germanium, substitutional Si next to substitutional Sn, at the measured lattice, charge 0, C3v symmetry, local vibrational mode: the 2nd highest of 2, mainly a stretch of Sn-Si by DFT (r2SCAN) → mode kinetic energy fraction on the defect Si 0.85, kinetic energy fraction of the mode localized on a Sn neighbor at 2.54 Å from the defect Si 0.09, kinetic energy fraction of the mode localized on a Ge neighbor at 2.39 Å from the defect Si 0.02, vibration angle of the defect's Si atom from a ⟨111⟩ direction 0 deg
gas-phase ligand exchange between AlF₃ and SiH₂Cl₂ to form AlHF₂ and SiHCl₂F by ωB97M-V//ωB97X-D3(BJ) (remark: not checked against measurements) → reaction enthalpy ΔH_r (298 K) 17.6 kJ mol⁻¹, Gibbs free energy of reaction at 100 °C and 1 bar 13.3 kJ mol⁻¹, Gibbs free energy of reaction at 200 °C and 1 bar 12.1 kJ mol⁻¹, Gibbs free energy of reaction at 300 °C and 1 bar 10.8 kJ mol⁻¹, Gibbs free energy of reaction at 400 °C and 1 bar 9.5 kJ mol⁻¹
gas-phase reaction LaI3 → LaI2 + I by r2SCAN-D4//PBE0-D3(BJ) (remark: not checked against measurements) → enthalpy of bond dissociation at 298 K 372.5 kJ mol⁻¹
gaseous Ga(SiCl3)Cl2 by PBE0-D3(BJ) → dipole moment μ 1.22 D, HOMO energy, E_HOMO -8.62 eV, theoretical E_gap (HOMO-LUMO) 6.15 eV, zero-point energy (ZPE) 23.3 kJ mol⁻¹, S⦵(298 K) 454 J/(mol K), harmonic wavenumber of the strongest infrared band 597 cm-1